With rVV10, we obtain for xenon (P6_3/mmc, hexagonal) an absorption edge at α = 10 μm⁻¹ of 6.611 eV, a reflectivity at 589 nm of 6.814 %, a real part of the complex refractive index at 589 nm of 1.706, an absorption index k at 589 nm of 0.000, a real part of the complex refractive index at 193 nm of 2.184 and an absorption index k at 193 nm of 0.133. Measurements on Xe (solid, Fm-3m) find a refractive index of 1.49 (at 488 nm, 60 K).
With r2SCANh, we obtain for IrAsTe (Pca21) a median optical transition energy of 4.393 eV.
With MACE-MPA-0 (machine-learned potential), we obtain for Ag4Zn3 (I4/mmm, tetragonal) (remark: doubtful: it relaxed to a cell whose proportions differ from the given one's by over 8%) a bulk modulus B of 77 GPa.
With GGA-PBEsol, we obtain for Co5Pb (Cmmm, orthorhombic) a net magnetization of 1.09 μB/atom.